transition-state theory with Eckart tunneling on PW6B95-D3(BJ)//ωB97X-D3(BJ) gives the gas-phase reaction Ru(EtCp)(dmpd) + SiH(NH2)3 → RuH(dmpd) + Si(NH2)3(cyclo[C(CH2CH3)CHCHCHCH]) (second reactant: a molecular model of a hydride on nitride; surface modeled: silicon nitride; dmpd: 2,4-dimethylpentadienyl) (remark: not checked against measurements; in ωB97M-V at 300 °C it's limited by the products' separation, so only an upper bound; another of the model's groups binds in the highest saddle, which may lie too low) a log₁₀[k_∞(100 °C)/(cm³ molec⁻¹ s⁻¹)] of -50.2, a log₁₀[k_∞(200 °C)/(cm³ molec⁻¹ s⁻¹)] of -41.2, a log₁₀[k_∞(300 °C)/(cm³ molec⁻¹ s⁻¹)] of -35.4 and a log₁₀[k_∞(400 °C)/(cm³ molec⁻¹ s⁻¹)] of -31.3.
transition-state theory with Eckart tunneling on r2SCAN-D4//ωB97X-D3(BJ) gives the gas-phase formation of NbClI₄ and HI from NbI₅ and HCl by protonolysis (remark: the same calculation in ωB97M-V missed its lab check on rates) a log₁₀[k_∞(100 °C)/(cm³ molec⁻¹ s⁻¹)] of -15.2, a log₁₀[k_∞(200 °C)/(cm³ molec⁻¹ s⁻¹)] of -14.8, a log₁₀[k_∞(300 °C)/(cm³ molec⁻¹ s⁻¹)] of -14.5 and a log₁₀[k_∞(400 °C)/(cm³ molec⁻¹ s⁻¹)] of -14.3.
transition-state theory with Eckart tunneling on PW6B95-D3(BJ)//ωB97X-D3(BJ) gives gas-phase silyl group transfer between MoO₂Cl₂ and Si₂Cl₆ producing MoO₂(SiCl₃)Cl and SiCl₄ (remark: not checked against measurements) a log₁₀[k_∞(100 °C)/(cm³ molec⁻¹ s⁻¹)] of -44.8, a log₁₀[k_∞(200 °C)/(cm³ molec⁻¹ s⁻¹)] of -38.6, a log₁₀[k_∞(300 °C)/(cm³ molec⁻¹ s⁻¹)] of -34.6 and a log₁₀[k_∞(400 °C)/(cm³ molec⁻¹ s⁻¹)] of -31.8.
transition-state theory with Eckart tunneling on PW6B95-D3(BJ)//ωB97X-D3(BJ) gives the gas-phase reaction of RhCl(CO)₂ with CH₄ giving the oxidative-addition product RhH(CH₃)Cl(CO)₂ (remark: the same calculation in ωB97M-V missed its lab check on rates; may be far slower at low pressure) a log₁₀[k_∞(100 °C)/(cm³ molec⁻¹ s⁻¹)] of -23.6, a log₁₀[k_∞(200 °C)/(cm³ molec⁻¹ s⁻¹)] of -21.3, a log₁₀[k_∞(300 °C)/(cm³ molec⁻¹ s⁻¹)] of -19.7 and a log₁₀[k_∞(400 °C)/(cm³ molec⁻¹ s⁻¹)] of -18.6.
transition-state theory with Eckart tunneling on CCSD(T)//ωB97X-D3(BJ) predicts that the gas-phase abstraction CuCl + SiH3 → Cu + SiH3Cl (remark: not checked against measurements; in ωB97M-V at 300 °C it's limited by collisions, so only an upper bound; overstated, as the saddle lies below the reactants; its basis overbinds saddles with such heavy atoms, so the barrier is probably too low) has a log₁₀[k_∞(100 °C)/(cm³ molec⁻¹ s⁻¹)] of -9.3, a log₁₀[k_∞(200 °C)/(cm³ molec⁻¹ s⁻¹)] of -9.3, a log₁₀[k_∞(300 °C)/(cm³ molec⁻¹ s⁻¹)] of -9.3 and a log₁₀[k_∞(400 °C)/(cm³ molec⁻¹ s⁻¹)] of -9.2.
transition-state theory with Eckart tunneling on ωB97M-V//ωB97X-D3(BJ) predicts that the gas-phase formation of SiBr₃OCH₃ and HBr from SiBr₄ and CH₃OH by protonolysis (remark: this method missed its lab check on rates) has a log₁₀[k_∞(100 °C)/(cm³ molec⁻¹ s⁻¹)] of -22.5, a log₁₀[k_∞(200 °C)/(cm³ molec⁻¹ s⁻¹)] of -20.7, a log₁₀[k_∞(300 °C)/(cm³ molec⁻¹ s⁻¹)] of -19.5 and a log₁₀[k_∞(400 °C)/(cm³ molec⁻¹ s⁻¹)] of -18.7.
transition-state theory with Eckart tunneling on PBE0-D3(BJ)//ωB97X-D3(BJ) predicts that the gas-phase reaction HN(CH3)2 + cyclo[NHSiH2NHSiH2] → CH3N(CH3)SiH2NHSiH2NH2 (second reactant: a molecular model of a silazane ring of two Si; surface modeled: silicon nitride) (remark: not checked against measurements; a structure keeps a stray imaginary mode) has a log₁₀[k_∞(100 °C)/(cm³ molec⁻¹ s⁻¹)] of -18.5, a log₁₀[k_∞(200 °C)/(cm³ molec⁻¹ s⁻¹)] of -17.7, a log₁₀[k_∞(300 °C)/(cm³ molec⁻¹ s⁻¹)] of -17.1 and a log₁₀[k_∞(400 °C)/(cm³ molec⁻¹ s⁻¹)] of -16.6.
transition-state theory with Eckart tunneling on ωB97M-V//ωB97X-D3(BJ) predicts that the gas-phase protolysis MoH2Cp2 + CH3OH → MoH(CH3O)Cp2 + H2 (remark: this method missed its lab check on rates) has a log₁₀[k_∞(100 °C)/(cm³ molec⁻¹ s⁻¹)] of -45.1, a log₁₀[k_∞(200 °C)/(cm³ molec⁻¹ s⁻¹)] of -38.7, a log₁₀[k_∞(300 °C)/(cm³ molec⁻¹ s⁻¹)] of -34.4 and a log₁₀[k_∞(400 °C)/(cm³ molec⁻¹ s⁻¹)] of -31.3.